compound; system; theory; remark; result
SiH₄ adsorbed on the silicon-terminated (112) face of tetragonal MoSi₂ already covered with 12.1 oxygen atoms per square nanometer; 1.24 nm² cell; optB88-vdW//rev-vdW-DF2; "the same calculation in rev-vdW-DF2 missed its lab check on clean surfaces; the surface itself rearranges; the layer has a lower arrangement that the search missed; may include a further rebuilding of the surface"; adsorption energy (negative values indicate binding) -0.49 eV
BC adsorbate on PtSi(011) with Si termination, indexed with axes b < a < c; -; optB88-vdW//rev-vdW-DF2; "the same calculation in rev-vdW-DF2 missed its lab check; the surface itself rearranges"; formation energy relative to BH₃(g), CH₄(g) and H₂(g) 2.34 eV